At the SevenNet-l3i5 (machine-learned potential) level, AuNiTe$_{2}$ [R$\bar{3}$m] shows a C$_{11}$ of 76.10 GPa, a C$_{12}$ of 110.3 GPa, a C$_{13}$ of 77.22 GPa, a C$_{33}$ of 119.1 GPa and a C$_{44}$ of -138.6 GPa.

At the PET-MAD-S 1.6 (machine-learned potential) level, NaRbS [F$\bar{4}$3m] shows a C$_{11}$ of 37.36 GPa, a C$_{12}$ of 12.75 GPa and a C$_{44}$ of -1.61 GPa.

According to GGA-PBEsol, B$_{2}$InP$_{3}$ [P3m1] (remark: doubtful: the cell is unstable against strain in DFT) has a C$_{11}$ of 226.9 GPa, a C$_{12}$ of 59.39 GPa, a C$_{13}$ of 29.11 GPa, a C$_{33}$ of 52.81 GPa and a C$_{44}$ of -23.85 GPa.

At the vdW-DF level, LiCuSe [P-6m2] shows a C$_{11}$ of 97.06 GPa, a C$_{12}$ of 76.85 GPa, a C$_{13}$ of 4.15 GPa, a C$_{33}$ of 56.59 GPa and a C$_{44}$ of -2.96 GPa.